{"formula": "gallium nitride", "case": "complex of an indium atom occupying a gallium lattice site and a fluorine atom occupying a nitrogen lattice site, charge +1, spin 1/2, about Cs symmetry, nucleus: In with 3 N at 2.12 Å, part of the defect and with the most spin", "xc": "HSE06", "remark": "this charge is never the stable one", "CQ(¹¹⁵In) [MHz]": 227, "η_EFG": 0.01, "spin density integrated over the atom's Voronoi cell [electrons]": 0.322, "spin-up minus spin-down s occupation in the atom's PAW sphere [electrons]": 0.118, "local p-channel spin population (PAW-sphere projection) [electrons]": 0.114, "Nd↑ − Nd↓ in the atom's PAW sphere [electrons]": -0.001}
{"formula": "bixbyite indium oxide", "sg": "Ia-3, No. 206", "case": "complex of fluorine at an interstitial site and a magnesium atom occupying an indium lattice site, charge -1, spin 1/2, on the In site with 6 O at a mean 2.18 Å, about C1 symmetry, nucleus: In with 6 O at 2.13 to 2.26 Å, 2.26 Å from the atom with the most spin", "xc": "r2SCAN on HSE06 geometries", "remark": "a lower, rearranged state exists", "CQ(¹¹⁵In) [MHz]": 94.6, "spin density integrated over the atom's Voronoi cell [electrons]": -0.004}
{"formula": "monoclinic hafnium oxide", "sg": "P2_1/c, No. 14", "case": "complex of a zirconium atom occupying a hafnium lattice site and an indium atom occupying a hafnium lattice site, charge +1, spin 1, about C1 symmetry, nucleus: In with 6 O at 2.08 to 2.33 Å, part of the defect, 2.2 Å from the atom with the most spin", "xc": "DD-PBE0 on HSE06 geometries", "CQ(¹¹⁵In) [MHz]": 124, "spin density integrated over the atom's Voronoi cell [electrons]": -0.003}
{"formula": "InGaZnO4", "sg": "P2/m", "case": "Ir on Ga's site, Ga and Zn ordered in rows, charge 0, spin 1, about Cs symmetry, nucleus: In with 6 O at 2.16 to 2.25 Å, 3.72 Å from the atom with the most spin", "xc": "HSE06", "CQ(¹¹⁵In) [MHz]": 207, "η_EFG": 0.50, "spin density integrated over the atom's Voronoi cell [electrons]": 0.000}
{"formula": "zinc oxide", "case": "complex of a nitrogen atom occupying an oxygen lattice site and an indium atom occupying a zinc lattice site, charge +1, spin 1/2, about C1 symmetry, nucleus: In with 3 O at 2.05 to 2.07 Å and 1 N at 2.07 Å, part of the defect, 2.07 Å from the atom with the most spin", "xc": "PBEsol on HSE06 geometries", "CQ(¹¹⁵In) [MHz]": -165, "spin density integrated over the atom's Voronoi cell [electrons]": -0.002}
{"formula": "monoclinic gallium oxide", "case": "complex of a magnesium atom occupying a gallium lattice site and an indium atom occupying a gallium lattice site, charge 0, spin 1/2, on the Ga site with 6 O at a mean 2.00 Å and the Ga site with 6 O at a mean 2.00 Å, about C1 symmetry, nucleus: In with 6 O at 2.08 to 2.20 Å, part of the defect, 4.8 Å from the atom with the most spin", "xc": "r2SCAN on HSE06 geometries", "CQ(¹¹⁵In) [MHz]": 124, "spin density integrated over the atom's Voronoi cell [electrons]": 0.000}
{"formula": "cassiterite (tin dioxide)", "case": "complex of an indium atom occupying a tin lattice site and a gallium atom occupying a tin lattice site, charge -1, spin 1/2, about Cs symmetry, nucleus: In with 6 O at 2.11 to 2.28 Å, part of the defect, 2.28 Å from the atom with the most spin", "xc": "r2SCAN on HSE06 geometries", "CQ(¹¹⁵In) [MHz]": 142, "spin density integrated over the atom's Voronoi cell [electrons]": -0.005}